HSE06 gives the H_i–H_i pair in wurtzite gallium mononitride (space group P6_3mc) (global-minimum configuration found for each charge state) (remark: the pair may not be bound; not checked against measurements) a change in formation energy at a hydrostatic volume change of -1.5% (charge +2, Fermi level at the valence band top) of 227 meV, a change in formation energy at a hydrostatic volume change of +1.5% (charge +2, Fermi level at the valence band top) of -225 meV, a change in formation energy at -2% biaxial strain in the (001) plane (charge +2, Fermi level at the valence band top) of 528 meV, a change in formation energy at +2% biaxial strain in the (001) plane (charge +2, Fermi level at the valence band top) of -219 meV, a change in formation energy at -1% strain under uniaxial stress along [100] in the most favourable orientation (charge +2, Fermi level at the valence band top) of 153 meV and a change in formation energy at +1% strain under uniaxial stress along [100] in the most favourable orientation (charge +2, Fermi level at the valence band top) of -30 meV. HSE06 predicts that the P_Si–B_C pair in 3C-carborundum (global-minimum configuration found for each charge state) (remark: not checked against measurements) has a change in formation energy at a hydrostatic volume change of -1.5% (charge 0) of 52 meV, a change in formation energy at a hydrostatic volume change of +1.5% (charge 0) of -52 meV, a change in formation energy at -2% biaxial strain in the (001) plane in the most favourable orientation (charge 0) of 92 meV, a change in formation energy at +2% biaxial strain in the (001) plane in the most favourable orientation (charge 0) of -90 meV, a change in formation energy at -1% strain under uniaxial stress along [110] in the most favourable orientation (charge 0) of 23 meV and a change in formation energy at +1% strain under uniaxial stress along [110] in the most favourable orientation (charge 0) of -25 meV. HSE06 gives the point defect P_O in magnesium monoxide (space group Fm-3m) (global-minimum configuration found for each charge state) (remark: the supercell may bias an open shell's anisotropy; not checked against measurements) a change in formation energy at a hydrostatic volume change of -1.5% (charge 0) of 327 meV, a change in formation energy at a hydrostatic volume change of +1.5% (charge 0) of -319 meV, a change in formation energy at -2% biaxial strain in the (001) plane in the most favourable orientation (charge 0) of 634 meV, a change in formation energy at +2% biaxial strain in the (001) plane in the most favourable orientation (charge 0) of -538 meV, a change in formation energy at -1% strain under uniaxial stress along [110] in the most favourable orientation (charge 0) of 106 meV and a change in formation energy at +1% strain under uniaxial stress along [110] in the most favourable orientation (charge 0) of -170 meV. HSE06 gives the point defect P_O in alpha-aluminum(III) oxide (global-minimum configuration found for each charge state) (remark: the supercell may bias an open shell's anisotropy; not checked against measurements) a change in formation energy at a hydrostatic volume change of -1.5% (charge 0) of 402 meV, a change in formation energy at a hydrostatic volume change of +1.5% (charge 0) of -394 meV, a change in formation energy at -2% biaxial strain in the (001) plane (charge 0) of 884 meV, a change in formation energy at +2% biaxial strain in the (001) plane (charge 0) of -896 meV, a change in formation energy at -1% strain under uniaxial stress along [100] in the most favourable orientation (charge 0) of 148 meV and a change in formation energy at +1% strain under uniaxial stress along [100] in the most favourable orientation (charge 0) of -175 meV. HSE06 gives the N_O–C_O pair in monoclinic gallium sesquioxide (global-minimum configuration found for each charge state) (remark: not checked against measurements) a change in formation energy at a hydrostatic volume change of -1.5% (charge +3, Fermi level at the valence band top) of 176 meV, a change in formation energy at a hydrostatic volume change of +1.5% (charge +3, Fermi level at the valence band top) of -186 meV, a change in formation energy at -2% biaxial strain in the (001) plane (charge +3, Fermi level at the valence band top) of 130 meV, a change in formation energy at +2% biaxial strain in the (001) plane (charge +3, Fermi level at the valence band top) of 133 meV, a change in formation energy at -1% strain under uniaxial stress along [100] (charge +3, Fermi level at the valence band top) of -71 meV and a change in formation energy at +1% strain under uniaxial stress along [100] (charge +3, Fermi level at the valence band top) of 74 meV. HSE06 gives Zn on Ga's site next to interstitial H in InGaZnO4 (space group P2/m) (with its cations ordered, in its lowest form at each charge) (remark: the supercell may bias an open shell's anisotropy; not checked against measurements) a change in formation energy at a hydrostatic volume change of -1.5% (charge +1, Fermi level at the valence band top) of 159 meV, a change in formation energy at a hydrostatic volume change of +1.5% (charge +1, Fermi level at the valence band top) of -161 meV, a change in formation energy at -2% biaxial strain in the (001) plane (charge +1, Fermi level at the valence band top) of -30 meV, a change in formation energy at +2% biaxial strain in the (001) plane (charge +1, Fermi level at the valence band top) of 80 meV, a change in formation energy at -1% strain under uniaxial stress along [100] (charge +1, Fermi level at the valence band top) of -7 meV and a change in formation energy at +1% strain under uniaxial stress along [100] (charge +1, Fermi level at the valence band top) of 6 meV. HSE06 gives the F_i–As_Si pair in elemental silicon-I (global-minimum configuration found for each charge state) (remark: the pair may not be bound) a change in formation energy at a hydrostatic volume change of -1.5% (charge +2, Fermi level at the valence band top) of 149 meV, a change in formation energy at a hydrostatic volume change of +1.5% (charge +2, Fermi level at the valence band top) of -144 meV, a change in formation energy at -2% biaxial strain in the (001) plane in the most favourable orientation (charge +2, Fermi level at the valence band top) of 431 meV, a change in formation energy at +2% biaxial strain in the (001) plane in the most favourable orientation (charge +2, Fermi level at the valence band top) of 86 meV, a change in formation energy at -1% strain under uniaxial stress along [110] in the most favourable orientation (charge +2, Fermi level at the valence band top) of 160 meV and a change in formation energy at +1% strain under uniaxial stress along [110] in the most favourable orientation (charge +2, Fermi level at the valence band top) of -23 meV. HSE06 gives Ru on Al's site in wurtzite AlN (space group P63mc) (in its lowest form at each charge) (remark: the spin is unsure; not checked against measurements) a change in formation energy at a hydrostatic volume change of -1.5% (charge -1, Fermi level at the valence band top) of 127 meV, a change in formation energy at a hydrostatic volume change of +1.5% (charge -1, Fermi level at the valence band top) of -127 meV, a change in formation energy at -2% biaxial strain in the (001) plane (charge -1, Fermi level at the valence band top) of 643 meV, a change in formation energy at +2% biaxial strain in the (001) plane (charge -1, Fermi level at the valence band top) of -692 meV, a change in formation energy at -1% strain under uniaxial stress along [100] in the most favourable orientation (charge -1, Fermi level at the valence band top) of 120 meV and a change in formation energy at +1% strain under uniaxial stress along [100] in the most favourable orientation (charge -1, Fermi level at the valence band top) of -129 meV. HSE06 gives the O_N–B_Si pair in beta-trisilicon tetranitride (global-minimum configuration found for each charge state) (remark: not checked against measurements) a change in formation energy at a hydrostatic volume change of -1.5% (charge 0) of -110 meV, a change in formation energy at a hydrostatic volume change of +1.5% (charge 0) of 98 meV, a change in formation energy at -2% biaxial strain in the (001) plane (charge 0) of -90 meV, a change in formation energy at +2% biaxial strain in the (001) plane (charge 0) of -30 meV, a change in formation energy at -1% strain under uniaxial stress along [100] in the most favourable orientation (charge 0) of -76 meV and a change in formation energy at +1% strain under uniaxial stress along [100] in the most favourable orientation (charge 0) of -50 meV.